DFT results

1. In5B2N7 (space group R3m): GFN1-xTB (tight binding) lowest ω_opt(Γ) (< 0 if imaginary) -289.6 cm^-1
2. Ge5SiN8 (space group R-3m), -1.2% [1-100] uniaxial strain: PBEsol (remark: doubtful) reciprocal of the direction-averaged inverse hole effective mass 0.760 m_0
3. HfSnO4 (space group P21212): r2SCAN theoretical smallest valence-to-conduction band gap at the same k-point 3.824 eV
4. ZnPbSSe (space group P3m1), at 1.5 gigapascals: PBE atomic volume 28.1 Å^3/atom
5. Sc2CO (space group R-3m): TPSS (remark: doubtful) mean density of states in a window of roughly ±0.2 eV centred on E_F 0.083 states/eV per atom
6. SnSSe, nanosheet, isotropic in-plane strain of +2%: HSE06 theoretical electronic band gap 1.83 eV
7. CuBr-IV (space group P4/nmm), +2.25% biaxial strain in the (001) plane: PBE+D4 (remark: doubtful: the cell may not be fully relaxed) mean clamped-ion dielectric constant 5.542, static refractive index n(0) averaged over directions 2.354; vs experimental value: unstrained CuBr (F-43m): electronic permittivity 4.4, refractive index 2.117 (at 589.3 nm)
8. Hf2Zr3O10 (space group R-3m), +3% (11-20) biaxial strain, out-of-plane dimension fixed: PBE (remark: doubtful) strain-induced change in total energy 30.83 meV atom⁻¹
9. HfVMn (space group Imma), +2% uniaxial strain along [001]: PBE atomic volume 15.3 Å^3/atom
10. ThCu2Pb2 (space group P4/nmm), on the lattice of ThCu2Sn2: PBEsol theoretical electronic band gap 0.00 eV
11. TiOCl (space group Pmmn), -3% biaxial strain in the (001) plane: r2SCAN+D3(BJ) (remark: doubtful) strain-induced change in total energy 16.62 meV atom⁻¹
12. ReCoSi2 (space group P21): PET-OMat-S (machine-learned potential) formation energy -0.37 eV per atom
13. CdPbO2 (space group P4mm), at 4.5 gigapascals: rev-vdW-DF2 atomic volume 15.9 Å^3/atom
14. Co2Pt2VGe (space group P-6m2): MACE-MPA-0 (machine-learned potential) second-order elastic constant C11 233.8 GPa, second-order elastic constant C12 255.1 GPa, second-order elastic constant C13 106.3 GPa, second-order elastic constant C33 299.1 GPa, second-order elastic constant C44 27.70 GPa
15. Na4HgAs2 (space group R-3m): PBEsol lowest ω_opt(Γ) (< 0 if imaginary) 27.85 cm^-1
16. hafnium silicate (HfSiO4) (space group P2), ε = -2.25% along [010], all other strain components zero: PBEsol theoretical electronic band gap 4.67 eV; vs experimental value: unstrained HfSiO4 (amorphous): band gap 6.0 eV
17. LaRu2Cd2B (space group P4/mmm): PBEsol (remark: without LO-TO splitting) top zone-centre optical mode 452 cm^-1
18. GaAlN2 (space group P3m1), (0001) in-plane biaxial strain of +1.5%: HSE06@PBE theoretical smallest valence-to-conduction band gap at the same k-point 4.021 eV
19. ZnCr2O4 (space group I41/amd): PBEsol reciprocal of the direction-averaged inverse hole effective mass 2.327 m_0, largest atomic spin magnetic moment 2.698 Bohr magnetons
20. VMoGeSi3 (space group Amm2): PET-OMat-S (machine-learned potential) formation energy -0.35 eV per atom
21. LiVF3 (space group R-3), -3% biaxial strain in the (0001) plane: PBEsol largest atomic spin magnetic moment 1.725 Bohr magnetons, strain-induced change in total energy 5.338 meV atom⁻¹, average of the two in-plane principal stresses (tension taken as positive) -2.967 GPa
22. Li3Al2Sb2 (space group C2/m): SevenNet-0 (machine-learned potential) (remark: doubtful: it relaxed to a cell whose proportions differ from the given one's by over 8%) lowest ω_opt(Γ) (< 0 if imaginary) -32.82 cm^-1
23. RuNi (space group P4/mmm), +3% [001]/[100] shear strain: r2SCAN mean NN distance 2.548 angstrom, minimum first-shell coordination distance d_min of Ni 2.548 angstrom, d_max from Ni to its first coordination shell 2.602 angstrom
24. HfZr3O8 (space group R-3m): PBE electron band mass 0.89 m_0